According to HSE06, GaMgBi2 [P4/mmm] has a calculated band gap of 0.0 eV. According to MACE-MPA-0 (machine-learned potential), CdPbO3 [R-3] (remark: without LO-TO splitting) has a highest-frequency Γ mode without LO–TO splitting of 526 1/cm. At the PBEsol level, ZrIrAs [P-6m2] shows a heat of formation of -0.9 eV atom⁻¹. At the PBEsol level, the (0001) surface of Mn3Ni [P63/mmc] (3.9 Å film) shows an E_vac − EF of 5.2 eV.